Computed values

When SrAlPuO₆ (No. 163) is calculated with r²SCAN+U, the principal EFG component Vzz at the Sr site is -5.62 ×10²¹ V/m², the asymmetry parameter of the electric field gradient at Sr is 0.00, the magnitude of the Sr quadrupole coupling constant is 41.5 MHz, the highest pure quadrupole resonance frequency of strontium is 6.91 MHz, the principal EFG component Vzz at the Al site is -0.173 ×10²¹ V/m² and the asymmetry parameter of the electric field gradient at Al is 0.00.